low-density a-InGaZnO4 (ρ = 5.53 g/cm³), Zn atom (bonded to 4 O; 3.43 Å from the defect) at interstitial H (charge +1; as a hydroxyl; nearest metals Ga at 2.5 Å, In at 2.7 Å, In at 2.7 Å, In at 2.8 Å and Zn at 3.1 Å) by DFT-r2SCAN (remark: such values missed their lab check; a learned potential made the glass) -> ⁶⁷Zn quadrupolar coupling constant C_Q 25.0 MHz, electric field gradient asymmetry parameter 0.20
amorphous oxide with a metal composition of In:Ga:Zn = 5:1:6, Zn atom (bonded to 4 O at 1.91 to 2.06 Å), defect-free, melt-quenched sample 3 by LAK on r²SCAN geometries (remark: such values missed their lab check; a learned potential made the glass) -> ⁶⁷Zn quadrupolar coupling constant C_Q 33.5 MHz
amorphous oxide with a metal composition of In:Ga:Zn = 1:3:2, Zn atom (bonded to 4 O; 2.98 Å from the defect) at an O vacancy holding two H (charge +2; as one H on metal and a hydroxyl; the missing O was bonded to 2 Ga and 1 Zn; nearest metals Ga at 1.7 Å, Zn at 1.9 Å, Ga at 2.5 Å, Ga at 3.1 Å and In at 3.5 Å) by LAK on r²SCAN geometries (remark: such values missed their lab check; a learned potential made the glass) -> ⁶⁷Zn quadrupolar coupling constant C_Q -27.2 MHz
amorphous oxide with a metal composition of In:Ga:Zn = 1:1:2, Zn atom (bonded to 4 O; 3.42 Å from the defect) at an O vacancy (charge 0; the missing O was bonded to 2 Ga and 1 Zn; nearest metals Ga at 1.4 Å, Ga at 1.4 Å, Zn at 2.1 Å, In at 3.1 Å and Zn at 3.2 Å) by DFT-r2SCAN (remark: such values missed their lab check; a learned potential made the glass) -> ⁶⁷Zn quadrupolar coupling constant C_Q -18.3 MHz, electric field gradient asymmetry parameter 0.52
amorphous In-Zn-O with In:Zn = 1:3, Zn atom (bonded to 5 O; 3.84 Å from the defect) at interstitial H (charge -1; as H on metal; nearest metals Zn at 1.7 Å, Zn at 1.7 Å, Zn at 2.5 Å, Zn at 2.7 Å and Zn at 2.8 Å) by LAK on r²SCAN geometries (remark: such values missed their lab check; a learned potential made the glass; usually not the lowest form at this charge) -> ⁶⁷Zn quadrupolar coupling constant C_Q 18.5 MHz
amorphous In-Zn-O with In:Zn = 1:1, Zn atom (bonded to 4 O; 2.71 Å from the defect) at interstitial H (charge +1; as a hydroxyl; nearest metals Zn at 2.5 Å, Zn at 2.6 Å, Zn at 2.6 Å, Zn at 2.7 Å and Zn at 2.7 Å) by DFT-r2SCAN (remark: such values missed their lab check; a learned potential made the glass; the structure isn't a minimum in HSE06; includes a lasting rearrangement of the glass) -> ⁶⁷Zn quadrupolar coupling constant C_Q 20.8 MHz, electric field gradient asymmetry parameter 0.60
amorphous In-Ga-Zn oxide (In:Ga:Zn = 4:2:3), Zn atom (neighbours O at 1.91, 1.99, 2.00 and 2.03 Å; nearest metal Zn at 2.76 Å; 2.0 Å from the defect) at an O vacancy (charge +2; the missing O was bonded to 2 In, 1 Ga and 1 Zn; nearest metals Zn at 2.0 Å, In at 2.3 Å, In at 2.4 Å, Ga at 2.5 Å and Ga at 2.7 Å) by DFT-r2SCAN (remark: such values missed their lab check; a learned potential made the glass) -> ⁶⁷Zn quadrupolar coupling constant C_Q 36.4 MHz, electric field gradient asymmetry parameter 0.39
amorphous oxide with a metal composition of In:Ga:Zn = 1:1:4, Zn atom (bonded to 4 O at 1.92 to 2.05 Å), defect-free, melt-quenched sample 2 by LAK on r²SCAN geometries (remark: such values missed their lab check; a learned potential made the glass) -> ⁶⁷Zn quadrupolar coupling constant C_Q -18.1 MHz
amorphous oxide with a metal composition of In:Ga:Zn = 4:1:1, Zn atom (bonded to 4 O; 2.83 Å from the defect) at interstitial H (charge -1; as H on metal; nearest metals In at 1.8 Å, In at 2.1 Å, Zn at 2.2 Å, Zn at 2.8 Å and Ga at 3.0 Å) by HSE06 on r²SCAN geometries (remark: such values missed their lab check; a learned potential made the glass; the structure isn't a minimum in HSE06; usually not the lowest form at this charge) -> ⁶⁷Zn quadrupolar coupling constant C_Q 23.9 MHz
amorphous oxide with a metal composition of In:Ga:Zn = 3:1:2, Zn atom (bonded to 5 O at 1.97 to 2.15 Å), defect-free, melt-quenched sample 7 by LAK on r²SCAN geometries (remark: such values missed their lab check; a learned potential made the glass) -> ⁶⁷Zn quadrupolar coupling constant C_Q -16.3 MHz
amorphous Ga-Zn-O with Ga:Zn = 1:1, Zn atom (bonded to 4 O; 3.57 Å from the defect) at an O vacancy holding one H (charge +1; as H on metal; the missing O was bonded to 2 Ga and 2 Zn; nearest metals Zn at 1.6 Å, Zn at 1.9 Å, Ga at 3.1 Å, Zn at 3.1 Å and Ga at 3.2 Å) by HSE06 on r²SCAN geometries (remark: such values missed their lab check; a learned potential made the glass; includes a lasting rearrangement of the glass) -> ⁶⁷Zn quadrupolar coupling constant C_Q 15.4 MHz
amorphous In-Ga-Zn oxide (In:Ga:Zn = 1:3:6), Zn atom (bonded to 4 O; 3.96 Å from the defect) at an O vacancy (charge +2; the missing O was bonded to 1 In, 2 Ga and 1 Zn; nearest metals Zn at 2.3 Å, In at 2.6 Å, Ga at 2.8 Å, Ga at 2.9 Å and Ga at 3.1 Å) by DFT-r2SCAN (remark: such values missed their lab check; a learned potential made the glass; the sign means little, as η is near 1) -> ⁶⁷Zn quadrupolar coupling constant C_Q -20.0 MHz, electric field gradient asymmetry parameter 0.94
amorphous oxide with a metal composition of In:Ga:Zn = 3:2:1, Zn atom (bonded to 4 O at 1.87 to 2.27 Å), defect-free, melt-quenched sample 2 by LAK on r²SCAN geometries (remark: such values missed their lab check; a learned potential made the glass; the sign means little, as η is near 1) -> ⁶⁷Zn quadrupolar coupling constant C_Q 35.6 MHz
amorphous In-Ga-Zn oxide (In:Ga:Zn = 2:2:1), Zn atom (bonded to 5 O; 2.50 Å from the defect) at interstitial H (charge +1; as a hydroxyl; nearest metals Ga at 2.3 Å, Ga at 2.3 Å, Zn at 2.4 Å, Zn at 2.5 Å and In at 2.6 Å) by DFT-r2SCAN (remark: such values missed their lab check; a learned potential made the glass; includes a lasting rearrangement of the glass) -> ⁶⁷Zn quadrupolar coupling constant C_Q -22.3 MHz, electric field gradient asymmetry parameter 0.46
amorphous In-Zn-O with In:Zn = 1:5, Zn atom (bonded to 4 O at 1.91 to 1.98 Å) (the higher in coupling of 2 such), defect-free, melt-quenched sample 2 by DFT-r2SCAN (remark: such values missed their lab check; a learned potential made the glass) -> ⁶⁷Zn quadrupolar coupling constant C_Q 26.0 MHz, electric field gradient asymmetry parameter 0.71
amorphous In-Zn oxide (In:Zn = 2:1), Zn atom (bonded to 3 O; to 4 O without the defect; 2.56 Å from the defect) at an O vacancy holding one H (charge +1; as H on metal; the missing O was bonded to 2 In and 2 Zn; nearest metals In at 2.1 Å, Zn at 2.2 Å, Zn at 2.6 Å, In at 2.6 Å and Zn at 3.3 Å) by HSE06 on r²SCAN geometries (remark: such values missed their lab check; a learned potential made the glass) -> ⁶⁷Zn quadrupolar coupling constant C_Q 54.3 MHz
amorphous In-Ga-Zn oxide (In:Ga:Zn = 2:1:3), Zn atom (bonded to 4 O at 1.90 to 2.02 Å), defect-free, quenched sample 2 by LAK on r²SCAN geometries (remark: such values missed their lab check; a learned potential made the glass) -> ⁶⁷Zn quadrupolar coupling constant C_Q -22.3 MHz
amorphous Ga-Zn-O with Ga:Zn = 1:5, Zn atom (bonded to 3 O and 1 H; to 4 O without the defect; 1.74 Å from the defect) at an O vacancy holding one H (charge -1; as H on metal; the missing O was bonded to 1 Ga and 2 Zn; nearest metals Zn at 1.8 Å, Zn at 2.1 Å, Zn at 2.7 Å, Zn at 2.7 Å and Ga at 2.9 Å) by DFT-r2SCAN (remark: such values missed their lab check; a learned potential made the glass; metals trap two of the electrons, and in HSE06 such forms are almost never as stable as charge +1) -> ⁶⁷Zn quadrupolar coupling constant C_Q -23.0 MHz, electric field gradient asymmetry parameter 0.44
amorphous Ga-Zn-O with Ga:Zn = 1:2, Zn atom (bonded to 4 O at 1.89 to 2.04 Å), defect-free, melt-quenched sample 1 by DFT-r2SCAN (remark: such values missed their lab check; a learned potential made the glass) -> ⁶⁷Zn quadrupolar coupling constant C_Q 22.2 MHz, electric field gradient asymmetry parameter 0.39
amorphous oxide with a metal composition of In:Ga:Zn = 2:1:1, Zn atom (bonded to 4 O; 2.72 Å from the defect) at an O vacancy holding one H (charge -1; as H on metal; the missing O was bonded to 2 In and 1 Ga; nearest metals In at 1.9 Å, Ga at 2.1 Å, In at 2.3 Å, Zn at 2.7 Å and Zn at 3.2 Å) by LAK on r²SCAN geometries (remark: such values missed their lab check; a learned potential made the glass; it may ionize in a larger cell; metals trap two of the electrons, and in HSE06 such forms are almost never as stable as charge +1) -> ⁶⁷Zn quadrupolar coupling constant C_Q -23.2 MHz
amorphous In-Ga-Zn oxide (In:Ga:Zn = 5:1:3), Zn atom (bonded to 4 O; 3.89 Å from the defect) at an O vacancy (charge 0; the missing O was bonded to 2 In, 1 Ga and 1 Zn; nearest metals In at 1.6 Å, In at 2.0 Å, Zn at 2.5 Å, Ga at 2.8 Å and Zn at 3.6 Å) by HSE06 on r²SCAN geometries (remark: such values missed their lab check; a learned potential made the glass) -> ⁶⁷Zn quadrupolar coupling constant C_Q 16.6 MHz
amorphous In-Ga-Zn oxide (In:Ga:Zn = 1:2:1), Zn atom (bonded to 4 O; 3.29 Å from the defect) at an O vacancy holding one H (charge -1; as H on metal; the missing O was bonded to 1 In, 2 Ga and 1 Zn; nearest metals Zn at 1.8 Å, In at 2.2 Å, Ga at 2.4 Å, Ga at 3.1 Å and Zn at 3.4 Å) by LAK on r²SCAN geometries (remark: such values missed their lab check; a learned potential made the glass; it may ionize in a larger cell; metals trap two of the electrons, and in HSE06 such forms are almost never as stable as charge +1) -> ⁶⁷Zn quadrupolar coupling constant C_Q 31.8 MHz
amorphous oxide with a metal composition of In:Ga:Zn = 10:1:1, Zn atom (bonded to 3 O; to 4 O without the defect; 2.94 Å from the defect) at interstitial H (charge -1; as a hydroxyl; nearest metals In at 2.6 Å, Zn at 2.6 Å, In at 2.7 Å, In at 2.8 Å and Zn at 2.9 Å) by DFT-r2SCAN (remark: such values missed their lab check; a learned potential made the glass; it may ionize in a larger cell; metals trap two of the electrons, and in HSE06 such forms are almost never as stable as charge +1) -> ⁶⁷Zn quadrupolar coupling constant C_Q 48.6 MHz, electric field gradient asymmetry parameter 0.37
amorphous oxide with a metal composition of In:Ga:Zn = 1:4:1, Zn atom (bonded to 5 O at 1.99 to 2.32 Å), defect-free, melt-quenched sample 1 by DFT-r2SCAN (remark: such values missed their lab check; a learned potential made the glass) -> ⁶⁷Zn quadrupolar coupling constant C_Q -11.7 MHz, electric field gradient asymmetry parameter 0.88
amorphous In-Zn-O with In:Zn = 1:2, Zn atom (bonded to 4 O; 4.00 Å from the defect) at an O vacancy (charge +2; the missing O was bonded to 3 In and 1 Zn; nearest metals In at 2.3 Å, Zn at 2.5 Å, In at 2.7 Å, In at 3.2 Å and In at 3.3 Å) by HSE06 on r²SCAN geometries (remark: such values missed their lab check; a learned potential made the glass; the sign means little, as η is near 1) -> ⁶⁷Zn quadrupolar coupling constant C_Q 18.1 MHz
amorphous oxide with a metal composition of In:Ga:Zn = 2:1:2, Zn atom (bonded to 4 O at 1.86 to 2.11 Å), defect-free, melt-quenched sample 4 by DFT-r2SCAN (remark: such values missed their lab check; a learned potential made the glass) -> ⁶⁷Zn quadrupolar coupling constant C_Q -24.4 MHz, electric field gradient asymmetry parameter 0.64
amorphous Ga-Zn-O with Ga:Zn = 5:1, Zn atom (neighbours O at 1.88, 1.92, 1.97 and 2.00 Å; nearest metal Ga at 3.00 Å; 2.52 Å from the defect) at interstitial H (charge +1; as a hydroxyl; nearest metals Ga at 2.5 Å, Ga at 2.5 Å, Zn at 2.5 Å, Zn at 2.5 Å and Ga at 2.6 Å) by HSE06 on r²SCAN geometries (remark: such values missed their lab check; a learned potential made the glass; includes a lasting rearrangement of the glass) -> ⁶⁷Zn quadrupolar coupling constant C_Q 18.9 MHz, electric field gradient asymmetry parameter 0.17